First-principles data

crystal	space group	case	theory	remark	formation energy [eV]
Ga5AlPSb5	P1	neutral Al-on-Sb antisite (site 2 of 5), 24-atom cell, from the pure elements	DFT-PBEsol	doubtful	1.3
Mg14CuAl	P-6m2	neutral Al interstitial, 48-atom cell, from the pure elements	DFT (r2SCAN)	doubtful: a reported test of magnetic order or of stability may not show what is said of it	0.4